Compound	Space group	Functional	Remark	Debye temperature from elastic constants [K]
monoclinic GaCdAgSe3	Cc	PET-OMat-S (machine-learned potential)	-	190.5
monoclinic InZr4Hf	P2/m	PBEsol	-	251.6
Hf6MnZn5	Immm	PBEsol	-	281.2
orthorhombic AgCu5Ti4	Cmmm	EAM (force field)	doubtful: it relaxed to a cell whose proportions differ from the given one's by over 8%	278.4